Simulation summary

AuBiW2O8 [#2] | HSE06 hybrid DFT | formation enthalpy: -1.6 eV/atom